Calculated properties

compound; space group; method; result
Cs4RbK3F8; R-3m; HSE; calculated band gap with spin-orbit coupling 7.49 eV
orthorhombic AgNb14O36; Immm; r²SCAN; "states at the Fermi level per eV per atom of its element (Ag 4d) 0.12; states at the Fermi level per eV per atom of its element (Nb 4d) 0.007; states at the Fermi level per eV per atom of its element (O 2p) 0.091"
orthorhombic Ni2IrZn8; Cmmm; r²SCAN; "unscreened plasma energy of free electrons 5.59 eV; least unscreened plasma energy over polarisations 5.27 eV; lowest plasmon 14.33 eV; plasmonic quality −ε1/ε2 at 633 nm 0.68; sunlight absorbed by an opaque piece 33 %; daylight through a 10 nm film 34 %"
P15H; P-1; r2SCAN+rVV10; "field gradient Vzz (H) 1.58 ×10²¹ V/m²; field gradient's asymmetry (H) 0.06; quadrupole coupling size (H) 0.109 MHz; highest NQR line (H) 0.084 MHz"
orthorhombic YHfCu10; Pmmm; r²SCAN; "mean Bader basin volume (Y) 15.2 Å³; mean Bader basin volume (Hf) 15.2 Å³; mean Bader basin volume (Cu) 13.8 Å³"
triclinic KSn2VF8; P-1; r2SCAN+U+rVV10; "other spins edge below the valence band top 0.49 eV; other spins edge above the conduction band bottom 0.95 eV"
orthorhombic Ba6Sr2Cu7CoO24; Pmm2; r²SCAN; magnetic moment 0.1 μB/atom
Nb2Cr3Si; R-3m; r²SCAN; "quadrupole coupling size (Cr) 17.6 MHz; highest NQR line (Cr) 10.0 MHz; field gradient Vzz (Si) -3.27 ×10²¹ V/m²; field gradient's asymmetry (Si) 0.00"